First-principles data

Formula; Space group; System; Theory; Result; experiment
sodium antimony disulfide (NaSbS2); No. 9; -; r2SCAN; mean electron mass 0.39 m_e; -
La4Ac2O6Te3; No. 71; -; r2SCAN; energy of formation -3.29 eV/atom; -
Cs6CdC48; Cmmm; -; PBEsol; "density 3.26 g/cm³; states at Fermi level 0.29 per eV per atom"; -
Ta2NSe2; P-3m1; -; r²SCAN, from the Fermi surface; mean plasma frequency 3.89 eV; -
infinite-layer SrCuO2; No. 123; -; r2SCAN; "density 5.78 g/cm³; energy above competing phases 9 meV/atom; cohesive energy 4.77 eV/atom"; SrCuO2 (Cmcm): density 5.32 g/cm³ (single crystal, X-ray density)
CaGa2Br5Cl; No. 1; -; r²SCAN+rVV10; computed band gap 3.55 eV; -
LuAg4Zn2; I4/mmm; -; r2SCAN; computed band gap 0.00 eV; -
BaMg2Ge2O7; No. 63; -; r2SCAN; volume 15.2 Å³/atom; -
Nb4Re3Sn; No. 229; -; r2SCAN; volume 16.9 Å³/atom; -
Mg3Ga4S9; P-3m1; -; HSE06; computed band gap 2.27 eV; -
KAgBr2; No. 166; -; HSE06; computed least direct gap 3.79 eV; -
BiSbAs; No. 156; -; r²SCAN+rVV10; energy of formation -0.01 eV/atom; -
Cs2LiSbS4; No. 121; -; r²SCAN+rVV10; "largest coupling of a longitudinal thickness vibration 2.7 %; largest longitudinal piezoelectric strain coefficient 16.7 pC/N; largest longitudinal piezoelectric stress coefficient 0.24 C/m²; largest transverse coefficient e31,f of a clamped film 0.32 C/m²; largest longitudinal piezoelectric voltage coefficient 233.9 mV m/N; largest harvesting figure e31,f²/ε 1.5 GPa"; -
PbBi2S4; No. 62; temperature: 300; Boltzmann equation in PET-OMAD, on a structure that the potential relaxed and DFT didn't; "mean lattice thermal conductivity at 300 K by the Boltzmann equation in a learned potential 0.72 W/(m K); lattice thermal conductivity in its best direction at 300 K by the Boltzmann equation in a learned potential 1.04 W/(m K); lattice thermal conductivity in its worst direction at 300 K by the Boltzmann equation in a learned potential 0.55 W/(m K); ratio of the best direction's lattice thermal conductivity to the worst's at 300 K by the Boltzmann equation in a learned potential 1.89; mean lattice thermal conductivity with one isotope of each element at 300 K by the Boltzmann equation in a learned potential 0.72 W/(m K); mean width of the phonons, as a share of their frequency, at 300 K by the Boltzmann equation in a learned potential 7.1 %"; -
Zn2ScSbO6; No. 146; -; G₀W₀@r²SCAN (with r²SCAN's spin-orbit coupling added); "computed least direct gap by G0W0 with spin-orbit coupling 4.97 eV; computed excess of the least direct gap over the band gap by G0W0 with spin-orbit coupling 0.02 eV"; -
Li2SbAsTe4; No. 166; -; r²SCAN, of the electrons alone, at long wavelengths; "birefringence 1.241; refractive index 4.350"; -